Calculated properties

Formula	Method	Remark	Result
Pmmn Cu3Sn(001) on P63/mmc Mg(0001), fit 2	r2SCAN+rVV10	-	interfacial work of separation 1.59 J/m^2; minimum atom–atom distance between film and substrate 2.68 Å; contact potential difference V_CPD 0.781 eV
face-centered cubic Au(110)/monoclinic Ba3P14(10-1) interface, lattice match 3	r2SCAN+rVV10	this method failed a lab check: work of separation	interfacial work of separation 0.942 J/m^2
cubic Ir(111)/face-centered cubic Pt(111) interface	r2SCAN+rVV10	-	interfacial work of separation 5.09 J/m^2; minimum atom–atom distance between film and substrate 2.73 Å; contact potential difference V_CPD -0.275 eV
rhombohedral Ge4As2Te7(0001)/tetragonal BaSe3(101) interface	r2SCAN+rVV10	-	interfacial work of separation 0.376 J/m^2; minimum atom–atom distance between film and substrate 3.18 Å; interface dipole 0.474 eV
Fm-3m Tl2PtCl6(111) on P63/mmc WSe2(0001)	r2SCAN+rVV10	-	interfacial work of separation 0.360 J/m^2; minimum atom–atom distance between film and substrate 3.66 Å; interface dipole 0.255 eV
rhombohedral RbHoS2(0001)/α-BaCu2Se2(101) interface	r2SCAN+rVV10	-	interfacial work of separation 0.634 J/m^2; minimum atom–atom distance between film and substrate 3.14 Å; interface dipole -3.62 eV
tetragonal SrO2(001)/orthorhombic MgTe2O5(001) interface	r2SCAN+rVV10	-	interfacial work of separation 0.238 J/m^2; minimum atom–atom distance between film and substrate 2.44 Å; interface dipole -0.0355 eV
face-centered cubic Ac(111)/trigonal BaMg2P2(0001) interface	r2SCAN+rVV10	this method failed a lab check: work of separation	interfacial work of separation 1.13 J/m^2